Computed values

compound, symmetry, case, method, remark, WF [eV], measured
Cr₃W(110) surface, Fm3̄m, thickness t = 10.3 Å, HSE06, -, 4.90, -
Pb4SnTe5, I4/mmm, "(100) surface, 6.8 Å film", HSE06, doubtful, 4.22, -
Al₃Pd₂Co(110) surface, P4/mmm, thickness t = 8.2 Å, r2SCAN, doubtful, 4.86, -
MoReS3Te, Pm, "sheet, 2 layers", LDA, doubtful, 4.08, -
Mo₄W₂Nb₃(101̄0) surface, P3̄m1, thickness t = 7.8 Å, r2SCAN, -, 3.96, -
Y₂Sb, -, "film with its surfaces parallel to the (001) planes, ~8 Å thick", LDA+U, -, 2.86, -
Sc₂Y₂La, -, "film with its surfaces parallel to the (101) planes, thickness t ≈ 12 Å (ordered-cell indices), Lu substitution at the outermost Sc sites", HSE06, -, 2.98, -
CoRhAs2, P21/m, "(010) surface, 3.5 Å film", PBEsol, -, 4.96, -
YFeGe, I4/mmm, "(100) surface, 4.0 Å film", r2SCAN, doubtful, 3.48, -
AlB2-type hafnium diboride(112̄0) surface, P6/mmm, thickness t = 6.3 Å, LDA, -, 4.31, HfB2 (P6/mmm): work function 3.85 eV
Hf4ZrSTe9, -, "neutral Hf vacancy (site 2 of 4) in a sheet, 30-atom cell", GAM, doubtful, 4.77, -
GaInLa₂(110) surface, P4/mmm, thickness t = 8.0 Å, MS-PBEl, -, 3.22, -
La2Cu3Al, P63/mmc, "(10-10) surface, 4.8 Å film", HSE06, -, 2.35, -
Ni₇Co₂, -, "film with its surfaces parallel to the (112̄0) planes, roughly 8 Å in thickness, a {211} face of the cubic parent, outermost nickel substituted with copper", r2SCAN, -, 4.62, -
Al₂NiTa(110) surface, P4/mmm, thickness t = 6.0 Å, TASK, -, 4.33, -
IrSc₆Sb₂(101̄0) surface, P6̄2m, thickness t = 19.8 Å, r2SCAN, -, 3.24, -